With r2SCAN, we obtain for Ba3Ta4O12 in P4/mmm an average volume per atom of 14 Å³ per atom.

With r²SCAN+rVV10, we obtain for Ag2CuAsSe4 in I-4 a ΔHf of -0.1 eV per atom.

Calculations on La6N5F in P3112 with r2SCAN yield a ΔHf of -1.8 eV per atom.

With r²SCAN+rVV10, we obtain for the (101) surface of In2CdSiP4 in #121 an E_surf of 1.1 J/m2.

With r2SCAN, we obtain for GaPt5IrThLa in #8 a magnetization M of 0.0 Bohr magnetons per atom.

With r2SCAN, we obtain for Th2La4Cs2Ge5Se7 in #1 an average volume per atom of 32 Å³ per atom.

With r2SCAN, we obtain for NaB3As in P-3m1 a magnetization M of 0.0 Bohr magnetons per atom.

Calculations on ReHfCsN4 in #33 with HSE06 yield a calculated electronic band gap of 2.9 eV.